First-principles data

Calculations on Ag2CoF4 (Pbam) with PBE+U yield a largest local magnetic moment (spin contribution) of 2.790 Bohr magnetons. Calculations on InGaO3 (R3c, no. 161) ((11-20) plane strained biaxially by +1.6%) with GW (G₀W₀@PBE) yield a calculated bandgap of 2.9 eV. As measured, unstrained InGaO3 (β-Ga2O3 type, C2/m) has a band gap of 3.3 eV (approximate). With PBE, we obtain for K4LiAlF8 (C2/m, no. 12) a CBM effective mass of 0.61 m_0. With PBEsol, we obtain for W3Mo4 (R-3m) an enthalpy of formation of 0.4 eV/atom. With r2SCAN, we obtain for BaSr2Nb3O9 (P4/mmm, no. 123) ((110) plane strained biaxially by +0.8%) an a of 4.055 Å, a cell parameter along the c axis of 12.31 Å, a D_calc of 6.032 g/cm3, a mean distance to the closest neighbouring atom of 2.195 Å, a minimum first-shell distance around Ba of 2.846 Å and a maximum distance from Ba to its first-shell neighbors of 2.933 Å. Calculations on Fe2CoPd (P4/mmm, no. 123) ((001) plane strained biaxially by -1.5%) with r2SCAN yield a total magnetic moment per atom of 2.1 Bohr magnetons per atom. Calculations on ordered AlP0.2As0.8 (R3m, no. 160) with GFN1-xTB (tight binding) yield a min. optical phonon freq. at Γ (imag. as negative) of 39.28 cm⁻¹. Calculations on HgZnSeTe (R3m, no. 160) ((10-10) plane strained biaxially by -1%) with LDA yield an atomic volume of 27 Å^3/atom.